Simulation summary

| Compound | Symmetry | Case | Theory | Bulk modulus [GPa] |
|---|---|---|---|---|
| Fe2PtNiN | P4/mmm | at 10 GPa | PBEsol | 289 |
| TaCo8 intermetallic | I4/mmm, No. 139 | - | EAM (force field) | 187 |
| Ti6InSn intermetallic | Pm-3, No. 200 | - | SevenNet-l3i5 (machine-learned potential) | 118 |
| LiSmS2 | R-3m | - | PBEsol | 46 |
| CdMg3S3Se | Amm2 | - | PET-MAD-S 1.6 (machine-learned potential) | 56 |
| rubidium gold carbide RbAuC2 | P4/mmm, No. 123 | - | r2SCAN | 36 |
| niobium selenide NbSe | P63/mmc, No. 194 | lattice fixed to that of NbS | PET-OMAD-S (machine-learned potential) | 276 |
| CaMgHg2Al2 intermetallic | P-3m1, No. 164 | - | SevenNet-0 (machine-learned potential) | 47 |
| MgPd2Ag intermetallic | Fm-3m, No. 225 | - | HSE06 | 113 |
| Ga2Al2N3Sb | Cm | - | PET-OMAD-S (machine-learned potential) | 85 |
| calcium lead yttrium oxide CaPbY4O8 | F-43m, No. 216 | - | HSE06 | 119 |
| Ti4C2PSe | P-6m2, No. 187 | - | HSE06 | 195 |